Computed values

We ran HSE06 ΔSCF on a Si atom (bonded to 2 O at 1.64 to 1.68 Å and 2 Si at 2.35 to 2.37 Å; 2.4 Å from the defect's centre; 0.9 Å into the Si from the interface) at a Si vacancy (charge 0; 1.0 Å into the Si from the interface) in a stack of SiO2/Si(110) interface (remark: atoms' shifts narrowly missed their lab check; one small model of the interface; atoms move off their sites; the frozen core made Si's shifts 12% too large in test molecules) and found that its Si 2p binding energy shift with respect to the average in the interior of defect-free silicon is 1.68 eV.
When a Si atom (bonded to 4 C at 1.88 to 1.89 Å; 6.4 Å into the 4H-SiC from the interface at the C face (000-1) of 4H-SiC) in a stack of SiO2/4H-SiC (polar faces) is calculated with HSE06 ΔSCF (remark: atoms' shifts narrowly missed their lab check; one small model of the interface; the frozen core made Si's shifts 12% too large in test molecules), the Si 2p core-level shift with respect to the mean binding energy in the 4H-SiC interior is 0.03 eV.